DFT results

Compound, Symmetry, Case, Functional, Remark, Result
In2Ga3As4Sb, R3m, in the In2Ga3P4Sb lattice, PBEsol, without LO-TO splitting, ω_max(Γ) 284 1/cm
Cs2ZnSnTe4, I-42m, -, vdW-DF-C09, -, average volume per atom 36.6 Å^3/atom